DFT results

compound & system & theory & mean C-Cu bond length to the surface [Å] & mean N-Cu bond length to the surface [Å] & mean q_B of the largest adsorbed fragment of each molecule [e] & change in cell dipole moment relative to the uninhibited surface, positive with the positive end outward [e Å] \\
\hline
bare (111) face of copper & full inhibitor layer of imidazole (bound by imidazole → C3H3N2* + ½ H2), 6.1 molecules per nm² in a 1.48 nm² surface cell & r2SCAN+rVV10 & 2.06 & 2.04 & -0.48 & 2.22 \\